- NbFr2F6 (P-3m1, No. 164), neutral interstitial francium, cell size N_atoms = 27: r2SCAN density of states within about 0.4 eV of the Fermi energy 0.606 states/eV per atom
- Ga4Zr8B3C (R-3m, No. 166): PBEsol bulk modulus K 110 GPa
- MnMgSTe (Pmc21, No. 26): HSE12s calculated bandgap 2.56 eV
- Al7NiTi4 (Immm, No. 71), neutral aluminum vacancy (next to 6 Al, 2 Ni and 4 Ti), cell size N_atoms = 36: HSE06 density of states within about 0.4 eV of the Fermi energy 0.426 states/eV per atom